Simulation summary

| Compound | Space group | System | Theory | Remark | Result |
|---|---|---|---|---|---|
| CaAu2SiTe4 | I-42m, #121 | - | r2SCAN | - | lowest optical phonon frequency at Γ (imaginary shown as negative) -29.06 cm-1 |
| WCdN2 | P6_3mc, #186 | - | r2SCAN | - | mean atomic volume 12 Å3/atom |
| H2As2ZrO6 | P-3, #147 | - | rVV10 | - | incompressibility 35 GPa |
| Cu2Ni | I4/mmm, #139 | with the lattice vectors of NiAu2 | r2SCAN | doubtful: the average over energy may be far from the value at the Fermi level itself, and can even change the other way | density of states N(E) averaged over approximately E_F ± 0.2 eV 0.888 states/eV per atom; mean magnitude of the group velocity on the Fermi surface 3.171 10⁵ m/s |